Calculated properties

* hexagonal CeNi4Cu in #187: r²SCAN E_f -0.3 eV/atom
* trigonal ScMg2 in #164: PBE E_f 0.0 eV/atom
* Si: silicon with 1 As, 2 N and 1 H added, in charge state +1, structure e99c95: our DFT code (PBEsol) ΔE vs. initial structure -0.74 eV
* CoSn-type PtTl: r²SCAN density 15.17 g/cc, E_compound − E_competing phases 23 meV/atom, E_coh 4.05 eV/atom, D(E_F) 0.27 per eV per atom
* HfO2 with an O vacancy on a threefold site next to Ti (Δμ(O) = −3 eV): VASP (PBEsol, Makov-Payne) (remark: Fermi level 2 eV below the conduction edge) E_form 1.57 eV
* 5-µm-thick 2H-AlGaN2 drift layer doped to 1.2 × 10¹⁶ cm⁻³: Golden-rule ionisation rates on PBE orbitals with energies corrected to HSE06 E_th for impact ionization by holes 5.57 eV
* antiperovskite Ca3SnO in #221, (211) face: r2SCAN+rVV10 surface energy γ 1.1 J/m^2
* GaP doped to 10^17.75 cm⁻³ with carbon and heat-treated at 500 °C following growth at 1000 °C in 10^−2 bar of hydrogen with the anion chemical potential a fraction 0 of the way from the anion-poor to the anion-rich limit: HSE (33% exact exchange) defect energies in mass action log₁₀(p/cm⁻³) 17.68, log₁₀(compensating charge density/cm⁻³) 15.1, solute supersaturation Δμ 0.759 eV
* cubic LiPt2Sn in #225: PBE average volume per atom 16 Å³ per atom
* rhombohedral Li2Sr3Rh7 in #166: r²SCAN density 7.63 g/cc, E_coh 4.10 eV/atom, D(E_F) 0.63 per eV per atom
* orthorhombic V3AsN in #63: r²SCAN density 6.62 g/cc, E_compound − E_competing phases 61 meV/atom, E_coh 5.19 eV/atom, D(E_F) 0.60 per eV per atom
* tetragonal CsPb2Br5: HSE06 theoretical direct band gap 4.11 eV
* orthorhombic Th2Ni4Cu4P in #38: r²SCAN net magnetization 0.0 μ_B/atom
* CHA-type SiO2 with 10 S bridges: r2SCAN-D4 density 1.75 g/cc
* hexagonal SrZnOSe in #186: r²SCAN net magnetization 0.0 μ_B/atom
* orthorhombic MgHg2 in #62: r²SCAN net magnetization 0.0 μ_B/atom
* Ni5Zn3Ge2 in R-3m: r²SCAN average volume per atom 12 Å³ per atom
* tetragonal ThMgSb in #139: PBE average volume per atom 27 Å³ per atom
* cubic YPt in #221, (110) face: r²SCAN work function 3.2 eV
* cubic TlPaO3 in #221: HSE06 theoretical band-gap energy 4.1 eV
* tetragonal Ba3BN3 in #123: the study of doping limits (r2SCAN, against HSE06's band edges) p-type pinning energy relative to the VBM 0.48 eV, n-type pinning energy below the CBM -0.15 eV
* hexagonal Li2AlON in #186: r²SCAN average volume per atom 9 Å³ per atom
* tetragonal CuScTe2 in #122: r²SCAN average volume per atom 30 Å³ per atom
* BeAl2Se4 in I-4: r2SCAN+rVV10 E_f -1.0 eV/atom
* orthorhombic Ni2Sb in #62, compare: mixture: PBEsol against the same mixture formation energy with respect to competing phases (PBEsol) 100 meV/atom
* triclinic CsLi4Pb2Cl13 in #2: r2SCAN+rVV10 density 3.55 g/cc, E_compound − E_competing phases 42 meV/atom, E_coh 3.07 eV/atom
* Dy2MgPd2 in P4/mbm: r²SCAN E_f -0.8 eV/atom
* trigonal Li2SrO2 in #164, (0001) face: r²SCAN ionization energy 4.5 eV
* K3Sb in P63/mmc, (0001) surface: r2SCAN+rVV10 ionization energy 2.4 eV; vs observed: K3Sb (phase not stated): ionisation energy 2.6 eV (film, effective photoemission threshold of photocathode)
* Cl|Si2Ge4|H with 3.6×10¹² electrons per cm²: r²SCAN applied gate voltage -0.0215 V, gate-stack CET 1.72 nm
* AlSb with Ge impurities at 10^19 cm⁻³, grown at 900 °C under conditions corresponding to 0 on a scale from anion-poor (0) to anion-rich (1): VASP (PBEsol with hybrid band edges) log₁₀(p/cm⁻³) 18.96, solid solubility as log10(atoms/cm³) 20.16, solute supersaturation Δμ -0.356 eV
* Ba2Sc3Rh9 in Immm: r²SCAN E_f -0.5 eV/atom